Computed values

shorted ferroelectric capacitor with P4mm BaTiO3(001) meeting the terminal Ru plane of RuAl(001) at both interfaces, single-domain TiO2-terminated slab, 17 cation layers thick, CsCl-type RuAl constrained to the slab's in-plane lattice, abrupt contacts, polarization directed away from the contact where layer numbering starts by r2SCAN+rVV10 (remark: not checked against measurements; the electrode is strained by up to 5.9%) -> N(EF) in cation plane 7 6e-05 per eV per cation, N(EF) in cation plane 8 8.6e-07 per eV per cation, N(EF) in cation plane 9 4.6e-05 per eV per cation, N(EF) in cation plane 10 3.1e-06 per eV per cation, N(EF) in cation plane 11 0.00045 per eV per cation, N(EF) in cation plane 12 2.8e-05 per eV per cation